First-principles data

At the hybrid DFT (HSE06) level, Ga_i^0 in GaInAg2Sr (Imm2) (25-atom cell, from the pure elements) (remark: doubtful: it includes the strain energy of another functional's geometry) shows a formation energy of 0.84 eV.

At the DFT (r2SCAN) level, H_i^0 in WTi2Ge2 (P4/mbm) (30-atom cell) shows a greatest distance moved by any host atom of 0.073 Å.

According to r2SCAN+rVV10, Sb substituting for Pt in CaPt2O4 (P42/mmc) (1 in 8) has a D(E) averaged from about 0.4 eV below to about 0.4 eV above EF of 0.514 states/eV per atom.

According to DFT (r2SCAN), the (11-20) surface of V4W (R-3m) (8.5 Å film) has a D(E) averaged from about 0.2 eV below to about 0.2 eV above EF of 1.234 states/eV per atom.